Calculated properties

[r²SCAN+D3(BJ)-ATM] NbMoC₂ (P-6) (remark: doubtful: the average over energy may be far from the value at the Fermi level itself, and can even change the other way): density of states within about 0.4 eV of the Fermi level = 0.544 states/eV per atom
[r²SCAN+rVV10] C₁₂H₄Sb₂Se₂ (P-1): density of states within about 0.4 eV of the Fermi level = 0.111 states/eV per atom
[r²SCAN+SOC] Hf3V4N7 (C2/m): density of states within about 0.4 eV of the Fermi level = 0.286 states/eV per atom
[vdW-DF-cx] Pt₇Ni₄ (P-1), under biaxial strain of +2% in the (010) plane: density of states within about 0.4 eV of the Fermi level = 1.511 states/eV per atom, spin polarisation near the Fermi level = -35.48 %, largest spin moment on one atom = 0.761 μB